Computed values

* amorphous oxide with a metal composition of In:Ga:Zn = 3:1:2, O atom (neighbours Ga at 1.82 Å (which has 4 O), In at 2.11 Å (5 O), Zn at 2.18 Å (4 O), In at 2.22 Å (6 O); 1.58 Å from the defect) at an O vacancy (charge +2; the missing O was bonded to 1 In, 2 Ga and 1 Zn; nearest metals Zn at 2.0 Å, In at 2.1 Å, Ga at 2.2 Å, Ga at 2.3 Å and In at 3.7 Å): LAK with a full core hole on r2SCAN geometries (remark: such values missed their lab check; a learned potential made the glass; includes a lasting rearrangement of the glass) oxygen K-edge absorption threshold shift ΔE relative to the same atom in the absence of the defect -0.38 eV, O K-edge XAS centroid shift vs. the same atom in the defect-free structure -0.07 eV
* the aqueous cleavage of the Si-Ge bond of Si(OH)3-GeH3 (a cluster model of SiGe) by water, 3 further explicit waters, in pure water, associative path: r2SCAN-D4/SMD//B3LYP-D4 (remark: this method missed its lab check) Gibbs free energy of association of the separated reactants into the reactant complex at 25 °C 12.1 kJ mol⁻¹, ΔG of the first intermediate (adduct) vs. separated reactants at 25 °C 53.1 kJ mol⁻¹, ΔG(TS2, Si–Ge cleavage + H transfer) vs. separated reactants at 25 °C 69.3 kJ mol⁻¹, ΔG(IM2) relative to isolated reactants (bond cleaved, new group on central atom, T = 25 °C) 40.9 kJ mol⁻¹, product-complex free energy at 25 °C, referenced to the free reactants -81.6 kJ mol⁻¹
* HCOOH* on Mo(110) with C5H5 preadsorbed at 2.3 nm⁻², 1.75 nm² cell: r2SCAN+rVV10//rev-vdW-DF2 (remark: the same calculation in rev-vdW-DF2 missed its lab check on clean surfaces; the clean surface's cell may differ in width) adsorption energy difference from the bare surface (positive if weaker) 0.05 eV
* ZnInGaO4 (R3m), Y on Ga's site, ordered model, neutral, 1e20 defects/cm³, averaged over directions: PBEsol (partly with r2SCAN force constants) + T-matrix and Boltzmann transport (remark: the same calculation in r2SCAN missed its lab check; the real, disordered material conducts heat much less well) lattice thermal conductivity κL at room temperature in the mass-only approximation for defect scattering 23.1 W/(m K), LTC at room temperature with the defect modelled solely by changes in interatomic force constants 21.4 W/(m K)
* bare W(110) surface relative to amorphous InGaZnO₄ with 6.9 OH nm⁻², initial uptake of tetrakis(dimethylamido)hafnium after the inhibitor aniline (100 Pa; a full layer wherever it stays), precursor at 10 Pa: transition-state theory on optB88-vdW//r2SCAN+rVV10 (no better than guessing on published processes) (remark: r2SCAN+rVV10 missed its lab check on sticking probabilities; first steps on ideal surfaces, not a film's selectivity; one patch of a glass that a learned potential made; the slab has a lower form; this approach missed its lab check on selectivity; uptake on InGaZnO4 is rough; uptake on W(110) is rough) log10(R_W(110)/R_InGaZnO₄) for uptake at 150 °C 30.4, log10(R_W(110)/R_InGaZnO₄) for uptake at 250 °C 24.4
* bare NiAl(110) surface, surface Al atom (bonded to 6 Ni and 4 Al, and to Se of the adsorbate; level with the adsorbate-free surface's top heavy atom; one of 2 alike) beside reacted H2Se (split into Se (on Al and Ni) and 2 × H (on Ni)), coverage 1.08 per nm²: r2SCAN ΔSCF on r2SCAN+rVV10 geometries (remark: its lab check passed, but had no case like this; other products may be lower) XPS chemical shift of Al 2p3/2 from the substrate component 0.35 eV, Al 2p3/2 CLS in the initial-state approximation, relative to the substrate peak 0.51 eV, final-state term of ΔEB(Al 2p3/2) relative to the substrate peak -0.16 eV
* monoclinic ZrO₂ (P2₁/c), Ge incorporated on the Zr sublattice, charge 0, atom: O with 1 Ge at 1.86 Å and 2 Zr at 2.08 to 2.19 Å, 1.9 Å from the defect: r2SCAN ΔSCF (remark: such values missed their lab check) O 1s binding energy shift with respect to the corresponding site in the pristine bulk 0.27 eV, ΔEB(O 1s) relative to the perfect-crystal O site average 0.04 eV, initial-state contribution to the O 1s core-level shift relative to the same site in the perfect crystal 0.22 eV, ΔEB(O 1s) due to final-state effects (vs. the same site in the pristine host) 0.05 eV
* gas-phase reaction Ir(dmamp)3 → Ir(dmamp)2 + dmamp, dmamp: 1-dimethylamino-2-methyl-2-propoxo: ωB97M-V//PBE0-D3(BJ) (remark: not checked against measurements; the functionals disagree widely) bond dissociation enthalpy at 298 K 219.8 kJ mol⁻¹, ΔG (298 K, 1 bar) 141 kJ mol⁻¹, ΔG (500 K, 1 bar) 89 kJ mol⁻¹, ΔG (700 K, 1 bar) 38 kJ mol⁻¹
* 4H-SiC (P63mc), As on Si's site next to interstitial O, 4H polytype, charge 0, spin 1/2, on the quasi-cubic site of Si, about C1 symmetry, nucleus: As with 4 C at 1.89 to 1.92 Å, part of the defect, 3.66 Å from the atom with the most spin: DD-PBE0 on HSE06 geometries (remark: this charge is never the stable one; probably depends on the cell's size) eQV_zz/h at the ⁷⁵As nucleus -27.0 MHz, integrated spin magnetization in the atom's Voronoi volume 0.009 electrons
* gas-phase reaction SbH2(NHMe) → SbH2 + NHMe: a collision-limit estimate on r2SCAN-D4//PBE0-D3(BJ) (remark: not checked against measurements) upper bound on log10(k∞/s⁻¹) at 200 °C -4.5, upper bound on log10(k∞/s⁻¹) at 300 °C -0.6, upper bound on log10(k∞/s⁻¹) at 400 °C 2.2
* bare Cu(111) surface relative to amorphous SiO₂ with 4.1 OH nm⁻², initial uptake of dichlorobis(cyclopentadienyl)hafnium after the inhibitor acetic acid (100 Pa; a layer with a one-molecule gap in each cell wherever it stays), precursor at 10 Pa: transition-state theory on r2SCAN+rVV10 (no better than guessing on published processes) (remark: this method missed its lab check on sticking probabilities; first steps on ideal surfaces, not a film's selectivity; one patch of a glass that a learned potential made; the reference surface relaxed to a lower form; the slab has a lower form; this approach missed its lab check on selectivity; uptake on Cu(111) may be too low; uptake on SiO2 may be too high) log10(R_Cu(111)/R_SiO₂) for uptake at 150 °C -4.3, log10(R_Cu(111)/R_SiO₂) for uptake at 250 °C -3.3
* Σ83 (119)[1-10] symmetric tilt grain boundary in fcc Ag: r²SCAN (remark: may include another fault beside the boundary; a lower structure may exist) minimum Ag–Ag separation 2.76 angstrom
* amorphous SiO₂ film surface with an areal OH density of 4.1/nm², bis(tert-butylimido)bis(dimethylamido)molybdenum adsorbed on a full inhibitor layer of trimethoxy(propyl)silane (bound by Si(nPr)(OMe)3 + H* → SiC5H13O2* + CH4O; 2.8 per nm²), 1.45 nm² cell: transition-state theory on rev-vdW-DF2//r2SCAN+rVV10 (remark: not checked against measurements; one patch of a glass that a learned potential made; the slab has a lower form; with estimated vibrations) log10 of the first-order rate constant for molecular desorption in s⁻¹ at 150 °C 12.8
* Si3N4 on the polar faces of Al0.25Ga0.75N, mean line of the regular Al atoms inside the Al0.25Ga0.75N in a stack: PBEsol on HSE06 geometries (remark: one small model of the interface; the frozen core made Al's shifts 12% off in test molecules) standard deviation of per-atom Al 2p shifts in the initial-state approximation 0.06 eV
* Hf₀.₅Zr₀.₅O₂:Ge (6.25 cat%) in the monoclinic P21/c phase, clamped to the polar phase's (111) plane at 0% biaxial strain, in its own lowest orientation, one quasi-random Hf15Zr15Ge2O64 cell: r2SCAN+rVV10 (remark: not checked against measurements; the monoclinic phase is strongly distorted) ΔE relative to the polar Pca2_1 film 18.8 meV per formula unit
* gaseous AsH2(NCO), name: (isocyanato)arsine: ωB97M-V//ωB97X-D3(BJ) contribution of arsenic 4p atomic orbitals to the molecular orbital that loses an electron on vertical ionization 39 %, contribution of nitrogen 2p atomic orbitals to the molecular orbital that loses an electron on vertical ionization 26 %, contribution of oxygen 2p atomic orbitals to the molecular orbital that loses an electron on vertical ionization 12 %, contribution of arsenic 4s atomic orbitals to the molecular orbital that loses an electron on vertical ionization 11 %, contribution of hydrogen 1s atomic orbitals to the molecular orbital that loses an electron on vertical ionization 7 %, r_rms of the orbital vacated on vertical ionisation 1.9 angstrom
* zinc-blende SiC (3C, F-43m) with 3.12% Te substitution on the Si sublattice (1.5×10²¹ dopants/cm³), periodic array of neutral dopants, at the undoped r2SCAN lattice, site symmetry -43m, no spin-orbit coupling: LAK on r2SCAN geometries (remark: the same calculation in HSE06 missed its lab check; another form is close in energy, and other methods may prefer it) EF − EV 2.834 eV, electron conductivity effective mass 0.435 m₀, plasma energy Ep without background dielectric screening 3.10 eV
* amorphous Ta₂O₅ film surface with an areal OH density of 4.7/nm², reaction Ru(EtCp)(dmpd) → Ru(EtCp)* + dmpd* (Ru(EtCp)(dmpd) = (2,4-dimethylpentadienyl)(ethylcyclopentadienyl)ruthenium), 1.27 nm² cell, gas at 10 Pa: transition-state theory on ωB97M-V//r2SCAN+rVV10 (remark: r2SCAN+rVV10 missed its lab check on sticking probabilities; a lower path may exist; one patch of a glass that a learned potential made; the slab has a lower form; with estimated vibrations) log k (base 10, k in s⁻¹) for the surface reaction from the adsorbed state at 250 °C -13.2
* hydroxylated monoclinic HfO2(-111), with 2.3 terminal OH and 2.3 bridging OH per nm², band of the torsion of OH bonded to Hf (mixed with the Hf-O stretch of OH bonded to Hf; 4 modes per cell) at the reacting site before the step O-H* + HfI4 → O-HfI3* + HI, 1.3 nm² cell: r2SCAN+rVV10 (remark: not checked against measurements; less sure, as it couples to atoms that were held) IR intensity per cell with the field normal to the surface 46 km/mol
* one excess K atom in hydrogenated a-Si with 10% H, Fermi level at mid-gap: PBEsol on r2SCAN geometries (remark: not checked against measurements; a learned potential made the glass; this method may prefer other sites) energetically favored charge state 1 e
* reaction SrF(g) → Sr(g) + F(g): r2SCAN-D4//ωB97X-D3(BJ) (remark: not checked against measurements) energy required to break the bond at T = 0 K 5.87 eV
* AlAs (F4̄3m), glide on (110) with slip vector 1/2[11̄0]: LDA on r2SCAN geometries (remark: not checked against measurements) unstable stacking fault energy γ_usf with relaxation only normal to the slip plane 1399 mJ/m²
* fluorinated α-Al₂O₃(0001) with 15.3×10¹⁴ F/cm², ligand transfer F* + AlCl(CH3)2 → CH3* + AlFCl(CH3), which hands CH3 to a top Al atom (originally bonded to 3 O and 3 F), 1.37 nm² cell: r2SCAN+rVV10 (remark: a surface atom is also pulled from its site; the product has a lower form) ZPVE correction to ΔE_rxn (separated products relative to separated reactants) -0.01 eV
* dissociation step *CH₃C → *CH₃ + *C on the (111) facet of Al₃Sc terminated by both Al and Sc: optB88-vdW//rev-vdW-DF2 (remark: the same calculation in rev-vdW-DF2 missed its lab check) activation energy (Ea) relative to the adsorbed reactant state 1.68 eV
* amorphous In-Ga-Zn oxide (In:Ga:Zn = 2:1:1), O atom (bonded to 2 In and 1 Zn; 3.06 Å from the defect) at an O vacancy holding one H (charge -1; as H on metal; the missing O was bonded to 3 In and 1 Zn; nearest metals Ga at 1.6 Å, In at 1.7 Å, In at 2.4 Å, Zn at 3.0 Å and In at 3.6 Å): r²SCAN (remark: not checked against measurements; a learned potential made the glass; metals trap two of the electrons, and in HSE06 such forms are almost never as stable as charge +1; without the cell's charged background, about 0.2 eV higher per unit of positive charge; with the core hole its sign may differ) initial-state O 1s binding energy relative to the average for oxygen in the defect-free film -0.91 eV, initial-state O 1s core-level shift (CLS) from the same atom's binding energy in the pristine structure -0.57 eV
* AlHCl on W(110): RPBE//rev-vdW-DF2 (remark: the same calculation in rev-vdW-DF2 missed its lab check) energy of formation from Al(s) and HCl(g) -2.65 eV
* oxygen interstitial close to the amorphous HfO₂/amorphous InGaZn₄O₇ interface, 1.9 Å into the amorphous HfO2 from interface 1, bonded to 2 Hf + 1 O at charge +2, bonded to 4 Hf at charge -2: HISS (remark: one site in one model; the same calculation in HSE06 missed its lab check) trap energy ET − EV for the +1/0 transition, with respect to the a-InGaZn₄O₇ valence band 1.66 eV, trap energy ET − EV for the 0/-2 transition, with respect to the a-InGaZn₄O₇ valence band 2.30 eV
* Rh(111) (clean surface), O atom (bonded to O, and to Rh of the surface) of intact adsorbed O2, coverage 1.01 per nm²: PBEsol ΔSCF on r2SCAN+rVV10 geometries (remark: not checked against measurements) ΔBE(O 1s) vs. O bonded to 2 H in gas-phase H₂O, after adding the work function Φ of the adsorbate-free surface -3.91 eV
* bare TiN(100) surface, reaction SiMe3(NHSiMe3) → SiMe3* + NHSiMe3* (SiMe3(NHSiMe3) = hexamethyldisilazane), 1.16 nm² cell, gas at 10 Pa: transition-state theory on r2SCAN+rVV10 (remark: this method missed its lab check on sticking probabilities; crowded by its periodic images) Arrhenius activation energy for reaction from the adsorbed state (250 °C) 1.32 eV, log10 of the forward prefactor in s⁻¹ at 250 °C, with the adsorbed state as the initial state 11.4, log k (base 10, k in s⁻¹) for the surface reaction from the adsorbed state at 250 °C -1.3, log kb (base 10, backward reaction, s⁻¹) at 250 °C -1.1, base-10 logarithm of the per-site forward rate in s⁻¹ at 250 °C, assuming no reverse reaction -6.9
* amorphous In2O3, O atom (bonded to 4 In; 3.48 Å from the defect) at interstitial H (charge -1; as a hydroxyl; nearest metals In at 2.9 Å, In at 2.9 Å, In at 2.9 Å, In at 3.0 Å and In at 3.0 Å): LAK on r2SCAN geometries (remark: such values missed their lab check; a learned potential made the glass; it may ionize in a larger cell; metals trap two of the electrons, and in HSE06 such forms are almost never as stable as charge +1; includes a lasting rearrangement of the glass) C_Q (e²qQ/h) of ¹⁷O -1.79 MHz
* C15 Be₂Nb, r2SCAN structure: LAK + Boltzmann transport with a constant relaxation time (remark: the same calculation in r2SCAN missed its lab check on Hall coefficients for a constant mean free path) weak-field ordinary Hall coefficient at 295 K 2.19 ×10⁻¹⁰ m³/C
* sigma-3 asymmetric tilt grain boundary (441)/(225) with tilt axis [11̄0] in fcc Ir: r2SCAN + Landauer transport (remark: this method missed its lab check; may not be converged) resistance–area product (RA) 0.279 fΩ m², 1 − T̄ for electrons incident from the (441) grain (T̄ = mean transmission probability) 35.6 %, 1 − T̄ for electrons incident from the (225) grain (T̄ = mean transmission probability) 36.4 %, specific Landauer conductance (per unit area) 1.289 ×10¹⁵ S/m²